Simulation summary

Q: What does PBEsol give for TaNb₃Si₃Ge in Pm (under uniaxial strain of +2.4% in the [001] direction, other dimensions fixed)?
A: The calculated bandgap energy is 0.0 eV.

Q: What does HSE06@PBE give for beta-InGaO₃?
A: The calculated bandgap energy is 2.8 eV.
Measurements on it find a band gap of 3.3 eV (β-Ga2O3 type, approximate).

Task: estimate the GW (G0W0@LDA) result for wurtzite carborundum ((0001)-plane biaxial strain: -0.75%).
Answer: calculated bandgap energy 3.1 eV
In experiments on unstrained SiC (2H, P63mc), the band gap is 3.33 eV (indirect, exciton gap).

Task: estimate the LDA result for Al₄PAs₃ in P3m1 (at the lattice parameters of Ga₄PAs₃).
Answer: calculated bandgap energy 1.5 eV

Q: What does PBE give for rock-salt lead(II) selenide (uniaxial strain ∥ [111]: -3%)?
A: The calculated bandgap energy is 0.2 eV.
As measured, unstrained PbSe (cubic, Fm-3m) has a band gap of 0.28 eV (298 K).

Task: estimate the PBEsol0 result for Zn2MgWO6 in I4/m.
Answer: calculated bandgap energy 3.7 eV

Q: What does GW (G0W0@PBE) give for B₂AlAs₃ in Imm2?
A: The calculated bandgap energy is 1.0 eV.

Task: estimate the HSE06@PBE result for GaAlN₂ in C2/m.
Answer: calculated bandgap energy 3.5 eV

Q: What does r2SCAN give for YSc₂Ga₃N₆ in Cm (at the lattice parameters of YSc₂In₃N₆)?
A: The calculated bandgap energy is 1.4 eV.

Task: estimate the LDA result for Cd₂FeClBr₅ in P3m1 (-2.25% biaxial strain in (0001), no Poisson relaxation).
Answer: calculated bandgap energy 0.0 eV

Q: What does HSE06@PBE give for NaAgB₂Se₄ in I422 (under 4 GPa)?
A: The calculated bandgap energy is 1.7 eV.

Task: estimate the PBEsol result for LiBiTeO₆ in Imma ((001)-plane biaxial strain: +1.5%).
Answer: calculated bandgap energy 0.2 eV

Q: What does LDA give for VCuBr₂F in P2/m (under 2.5 GPa)?
A: The calculated bandgap energy is 0.0 eV.

Q: What does HSE06@PBE give for InGaC₃N₆ in R3c?
A: The calculated bandgap energy is 3.2 eV.

Task: estimate the LAK result for NaLaHf₂O₆ in P4/mmm.
Answer: calculated bandgap energy 4.4 eV

Q: What does SCAN give for CuInBr4 in C2/m?
A: The calculated bandgap energy is 0.6 eV.

Q: What does LDA give for Mg₂Co₃Ni₃C₂ in P4̄m2 ((001)-plane biaxial strain: -3%)?
A: The calculated bandgap energy is 0.0 eV.

Q: What does HSE06 give for ScGa₂AlO₆ in Cm ((100)-plane biaxial strain: +1.5%)?
A: The calculated bandgap energy is 4.3 eV.

Task: estimate the HSE06@PBE result for SnO in Cmc21.
Answer: calculated bandgap energy 1.9 eV
As measured, SnO (P4/nmm) has a band gap of 0.7 eV.

Q: What does GW (G0W0@PBEsol) give for ZrCoBi in F4̄3m (uniaxial strain ∥ [001]: -1%)?
A: The calculated bandgap energy is 1.2 eV.

Task: estimate the rev-vdW-DF2 result for GeBi2Sb2Te7 in P-3m1 (-4.5% uniaxial strain along [11-20], other dimensions held).
Answer: calculated bandgap energy 0.0 eV

Task: estimate the HSE06 result for cubic PbTiO3 in Pm-3m (at 4 GPa).
Answer: calculated bandgap energy 2.6 eV

Q: What does LDA give for rock-salt indium(III) nitride?
A: The calculated bandgap energy is 0.3 eV.
Measurements on InN (P63mc) find a band gap of 0.7 eV (approximate).

Q: What does HSE06@PBE give for AsNbO₄ in Pna2₁ (under uniaxial strain of +2.4% in the [001] direction, other dimensions fixed)?
A: The calculated bandgap energy is 4.5 eV.